Calculated properties

Calculations on B6HfTi2 [P6/mmm] with PBEsol, Reuss's bound at 300 K yield a bulk modulus in the Reuss approximation at 300 K calculated with the PBEsol functional of 252 GPa.

Calculations on CoIr2W [Cmcm] with r2SCAN yield a net magnetization of 0.00 Bohr magnetons per atom.

Calculations on Cu2Na3O4 [P21/c] with r2SCAN yield a formation energy of -1.22 eV atom⁻¹.

Calculations on Cu3KS2 [P-3m1] with PBE, under hydrostatic pressure yield a bulk modulus B under hydrostatic conditions of 15 GPa.

Calculations on LaRhTe [P63mc] with r2SCAN yield an average volume per atom of 24.5 Å³/atom.

With r2SCAN+U+V, we obtain for CrF2 (chromium(II) fluoride) [I4/mcm] (element: Cr) a mean U_LR (r2SCAN) of 5.52 eV and an average metal–ligand intersite Hubbard V from linear response (r2SCAN) of 1.02 eV.

Calculations on Mg2N2Zn [R-3m] with r2SCAN yield an average volume per atom of 13.7 Å³/atom.

With HSE06, we obtain for KFe2Se3 [Cmcm] a calculated E_gap of 2.04 eV.